TiTaCr4 in F-43m, Sc substituting for Ti, 1 in 4 | TM | mean density of states in a window of roughly ±0.4 eV centred on E_F: 0.649 states/eV per atom
tetragonal Fe₈Al in I4/mmm, neutral Al-on-Fe antisite defect (next to 2 Al and 12 Fe), supercell size: 27 atoms | HSE06 | mean density of states in a window of roughly ±0.4 eV centred on E_F: 0.359 states/eV per atom | spin polarisation in the vicinity of the Fermi level: -37.85 % | maximum local spin moment: 3.034 Bohr magnetons
trigonal VTaCSi in P3̄m1, N-for-C substitution (next to 6 V), 1 out of 8 | rMS-RPBEl | mean density of states in a window of roughly ±0.4 eV centred on E_F: 0.455 states/eV per atom
trigonal SnGeSi₄ in P3̄m1 | optB86b-vdW | mean density of states in a window of roughly ±0.4 eV centred on E_F: 0.125 states/eV per atom
monoclinic Mg₂RhAl₄Ge₂ in C2/m | PBEsol | mean density of states in a window of roughly ±0.4 eV centred on E_F: 0.260 states/eV per atom
orthorhombic Mo₂WPt₆Cu₂Ni in Amm2 | PBEsol | mean density of states in a window of roughly ±0.4 eV centred on E_F: 0.815 states/eV per atom | mixing energy relative to Mo₂WPt₆Cu₃ and Mo₂WPt₆Ni₃ in the Cmmm structure: 7.747 meV/atom
tetragonal Ti₂CoCu in P4mm, neutral Co vacancy defect (site 1 of 3), supercell size: 48 atoms | PBEsol | mean density of states in a window of roughly ±0.4 eV centred on E_F: 0.958 states/eV per atom | spin polarisation in the vicinity of the Fermi level: -4.09 % | cell spin magnetic moment: 3.887 Bohr magnetons | maximum local spin moment: 0.502 Bohr magnetons
orthorhombic RuWO₅ in Amm2 | HSEsol | mean density of states in a window of roughly ±0.4 eV centred on E_F: 0.154 states/eV per atom
monoclinic Ti₃NiAg₂Al₁₅ in Cm | rev-vdW-DF2 | mean density of states in a window of roughly ±0.4 eV centred on E_F: 0.498 states/eV per atom
tetragonal NiCuZnAl in P4mm, Sn-for-Al substitution, 1 out of 8 | HSE06 | mean density of states in a window of roughly ±0.4 eV centred on E_F: 0.259 states/eV per atom
Ta3NbC in P-1, neutral Ta vacancy (site 2 of 3), 30-atom cell | vdW-DF3-opt2 | mean density of states in a window of roughly ±0.4 eV centred on E_F: 0.738 states/eV per atom
orthorhombic Ta₅Ti₃C₈ in C222, neutral Ti-on-Ta antisite defect (site 2 of 4), supercell size: 32 atoms | HISS | mean density of states in a window of roughly ±0.4 eV centred on E_F: 0.224 states/eV per atom
La2Cu3Ga4Ge in P-4m2, neutral Ge-on-Cu antisite (4-fold site), 40-atom cell | rMS-RPBEl | mean density of states in a window of roughly ±0.4 eV centred on E_F: 0.366 states/eV per atom
hexagonal Ba₃Al₅ in P6₃/mmc, Ga-for-Al substitution (3-fold site), 1 out of 20 | rVV10 | mean density of states in a window of roughly ±0.4 eV centred on E_F: 0.504 states/eV per atom
NiAs-type AlAs in P63/mmc, Si substituting for Al, 1 in 18 | r2SCAN | mean density of states in a window of roughly ±0.4 eV centred on E_F: 0.161 states/eV per atom
Zr3SiC in Cmcm, As substituting for Si, 25% As | r2SCAN+SOC | mean density of states in a window of roughly ±0.4 eV centred on E_F: 0.518 states/eV per atom
tetragonal NbFeIr₂ in P4/mmm, Cr-for-Nb substitution, 1 out of 8 | PBEsol (remark: doubtful) | mean density of states in a window of roughly ±0.4 eV centred on E_F: 0.793 states/eV per atom | spin polarisation in the vicinity of the Fermi level: -31.13 % | cell spin magnetic moment: 7.269 Bohr magnetons | maximum local spin moment: 1.357 Bohr magnetons
Ti3Ta2NbRu6 in P4mm, neutral Ta vacancy (next to 8 Ru, 4 Ta and 2 Ti), 24-atom cell | PBEsol | mean density of states in a window of roughly ±0.4 eV centred on E_F: 0.434 states/eV per atom
monoclinic Hf₈Ni₆CuAu in Cm | r2SCAN | mean density of states in a window of roughly ±0.4 eV centred on E_F: 0.647 states/eV per atom | mixing energy relative to Hf₄Ni₃Au and Hf₄Ni₃Cu in the Pm structure: -0.365 meV/atom
Nb₂AlC MAX phase, Sn-for-Al substitution, with 25% tin | WC | mean density of states in a window of roughly ±0.4 eV centred on E_F: 0.416 states/eV per atom
rhombohedral Sc₈CN₃S₃ in R3̄m, neutral C-on-N antisite defect, supercell size: 60 atoms | LDA | mean density of states in a window of roughly ±0.4 eV centred on E_F: 0.373 states/eV per atom
CaLa3Bi4 in Pm-3m, Sr substituting for La, 1 in 12 | SOGGA | mean density of states in a window of roughly ±0.4 eV centred on E_F: 0.815 states/eV per atom
cubic Ti₃Ni in Pm3̄n | PBEsol | mean density of states in a window of roughly ±0.4 eV centred on E_F: 1.302 states/eV per atom
tetragonal PtPd₉Au₂ in P4/mmm | r2SCAN+rVV10+SOC | mean density of states in a window of roughly ±0.4 eV centred on E_F: 1.382 states/eV per atom